First-principles data

Crystal & Space group & Case & Method & Remark & Result \\
\hline
amorphous In-Zn oxide (In:Zn = 1:3) & - & O atom (bonded to 1 In and 3 Zn; 2.62 Å from the defect) at an O vacancy (charge 0; the missing O was bonded to 1 In and 3 Zn; nearest metals Zn at 1.8 Å, Zn at 1.9 Å, In at 2.2 Å, Zn at 2.8 Å and Zn at 3.4 Å) & r2SCAN meta-GGA & not checked against measurements; a learned potential made the glass; with the core hole its sign may differ & initial-state O 1s core-level shift (CLS) from the mean O binding energy in the defect-free film 0.09 eV; initial-state O 1s core-level binding energy shift relative to the same atom in the defect-free structure 0.23 eV \\
quartz (silica) & No. 154 & gallium substituting for silicon neighboring phosphorus substituting for silicon, charge +1, spin 1/2, about C1 symmetry, nucleus: P with 4 O at 1.50 to 1.54 Å, part of the defect, 4.32 Å from the atom with the most spin & HSE06 hybrid DFT & HSE06, which gave the structure, may spread the hole too far & spin density integrated over the atom's Voronoi cell 0.000 electrons \\
fully H-terminated Si(110) surface dosed with a further 3.2 H atoms per nm² & - & recoil ejection of H from the surface, 4.327 eV H recoil perpendicular to and away from the surface, outermost site, 1 H–Si surface bond, cell area 1.25 nm², 0 K, one run & r2SCAN molecular dynamics & - & force on hydrogen directed back towards the surface at 1.93 fs 2.54 eV/Å; force on hydrogen directed back towards the surface at 4.21 fs 2.74 eV/Å; force on hydrogen directed back towards the surface at 7.22 fs 1.43 eV/Å; force on hydrogen directed back towards the surface at 11.19 fs 0.70 eV/Å; force on hydrogen directed back towards the surface at 17.86 fs 0.25 eV/Å \\
[Zr(C6H6NO6)(OH)(H2O)3] in water & - & dodecahedral, singlet, ligand bound by 1 amine N and 3 carboxyl O; ligand, in any protonation state: nitrilotriacetate & B3LYP-D4/C-PCM with no outer waters & - & length of the O–H bond to the most positive H atom 0.972 Å; zero-point energy 577.8 kJ mol⁻¹; number of atoms directly bonded to the zirconium atom 8 \\
O dangling bond (backed by two Hf) near the interface of amorphous HfO2 on monolayer MoS2 & - & within non-crystalline HfO2, 1.4 Å from interface no. 2 & TASK & one site in one model; the same calculation in HSE06 missed its lab check & E(0/-1) − E_v, 1L-MoS2 0.03 eV \\
β-gallium oxide & - & strontium substituting for gallium, charge +2, spin 3/2, on the Ga site with 6 O at a mean 2.00 Å, about Cs symmetry, nucleus: Ga with 4 O at 1.83 to 1.92 Å, 4.67 Å from the atom with the most spin, mean of 2 alike & PBEsol on HSE06 geometries & a lower, rearranged state exists; a state with opposed spins is lower; the ground state is unsure & spin density integrated over the atom's Voronoi cell -0.002 electrons \\
Cu(111) with no preadsorbed species & - & band of the C-C stretch of CH bonded to two C and Cu (mixed with the bend of CH bonded to two C and Cu; C-C stretch of CH bonded to two C; the higher in wavenumber of 2 such; one mode per cell) at the reacting site after the step RuCp2 → Ru(C5H5)* + C5H5*, slab model with a cell area of 0.9 nm² & rev-vdW-DF2 & such values missed their lab check in r2SCAN+rVV10; the product may have lower forms & ω_harm 1314 cm-1 \\
argutite (germanium dioxide) & - & niobium substituting for germanium & HSE06 hybrid DFT & this method missed its lab check on levels & ZPL for capture of a valence-band hole (initial charge state 0) 2.88 eV; lattice relaxation energy for hole capture by the 0 charge state 0.86 eV; average phonon energy ⟨ħω⟩ for hole trapping at a defect of charge 0 90 meV; S (Huang–Rhys, lower bound) for h⁺ capture at q = 0 9.6; classical barrier for nonradiative hole capture in charge state 0 1.18 eV; emission peak energy for radiative hole capture in charge state 0 2.02 eV \\
In-Ga-Zn oxide (amorphous, 1:3:6 metal atomic ratio) & - & Ga atom (with a share of the trapped electrons; neighbours O at 1.89, 1.93 and 1.94 Å; nearest metal Zn at 2.36 Å; 2.61 Å from the defect) at interstitial H (charge -1; as a hydroxyl; nearest metals Zn at 2.4 Å, Ga at 2.4 Å, Ga at 2.6 Å, Ga at 2.8 Å and Zn at 3.1 Å) & r2SCAN ΔSCF & not checked against measurements; a learned potential made the glass; metals trap two of the electrons, and in HSE06 such forms are almost never as stable as charge +1; without the cell's charged background, about 0.2 eV higher per unit of positive charge & Ga 2p chemical shift in binding energy, referenced to the average of all Ga sites in the defect-free film -0.57 eV \\
C at the Σ13 (431)[-111] symmetric tilt grain boundary in bcc W & - & one solute atom per 1.02 nm² & RPBE & only its sign in r2SCAN was checked against measurements & Rice-Wang strengthening energy per solute atom (positive = strengthening, negative = embrittling), solute in its most stable site on either fracture surface -0.09 eV \\
hydroxylated monoclinic ZrO2(-111) surface (4.5 bridging OH/nm²) & - & C atom (in C6H17HfN2O; bonded to 3 H and N; one of 2 alike) of the adsorbed product of the step O-Hf(NEtMe)3* + H2O → O-Hf(NEtMe)2(OH)* + HNEtMe (earlier: Hf(NEtMe)4 binds at O-H and loses NEtMe as HNEtMe), coverage 0.75 × 10¹⁴ cm⁻² & HSE06 ΔSCF on r2SCAN+rVV10 geometries & not checked against measurements; the product may have lower forms & core-level C 1s binding-energy shift relative to C bonded to 3 H and N in gaseous Hf(NEtMe)4, a mean over 4 such atoms -0.38 eV \\
clean a-Al2O3 & - & reaction AlCl3(CO)* + 3 H* (on O) → Al vacancy holding 3 H + AlCl3(CO)(g) at a top Al atom (originally bonded to 3 O), in-plane supercell area: 1.11 nm2 & r2SCAN+rVV10 & not checked against measurements; a state may be metastable; one patch of a glass that a learned potential made & energy change on desorption of the etch product 2.85 eV \\